Computed values

compound & symmetry & system & theory & result \\
\hline
As$_2$S$_2$Se & R$\bar{3}$m & - & ωB97X & calculated min. direct gap 6.189 eV \\
K2O & Pnma & - & LDA & calculated min. direct gap 2.154 eV \\
GaAl$_2$As$_3$ & P3m1 & fixed InAl$_2$As$_3$ cell & SCAN0 & calculated min. direct gap 2.200 eV \\
Cs$_2$AgRhCl$_6$ & P$\bar{3}$m1 & (10$\bar{1}$0)-plane biaxial strain: +2% & AM05 & calculated min. direct gap 1.429 eV \\
Ge$_3$Si$_2$C$_3$ & Fmm2 & - & HSE & calculated min. direct gap 1.037 eV \\
Mg3ZnO4 & P4/mmm & - & HSE & calculated min. direct gap 5.370 eV \\
ordered Hg$_{0.25}$Zn$_{0.75}$Se$_{0.25}$Te$_{0.75}$ & R3m & at 1 GPa & r2SCANh & calculated min. direct gap 0.817 eV \\
Fr$_2$PbCl$_4$ & I4/mmm & - & HISS & calculated min. direct gap 3.660 eV; hole effective mass (harmonic mean over directions) 0.339 mₑ; G$_{Hill}$ 7.16 GPa; Young's modulus (Voigt–Reuss–Hill average) 18.91 GPa; C$_{11}$ 40.59 GPa; C$_{12}$ 4.75 GPa \\
ScAlN2 & P-4m2 & at 1.5 GPa & GW (G₀W₀@PBE) & calculated min. direct gap 4.192 eV \\
AgHS & Aem2 & (100)-plane biaxial strain: -0.75% & evGW0@PBEsol & calculated min. direct gap 3.827 eV \\
Mo3WO12 & Cm & at 2 GPa & HSE & calculated min. direct gap 2.357 eV \\
ordered WSe$_{1.5}$Te$_{0.5}$ & P3m1 & (0001)-plane biaxial strain: -3% & HSE & calculated min. direct gap 1.874 eV \\